Compound, Space group, Case, Method, Calculated electronic band gap [eV]
MnO3Cl, Cmc21, 2 GPa, LDA, 1.48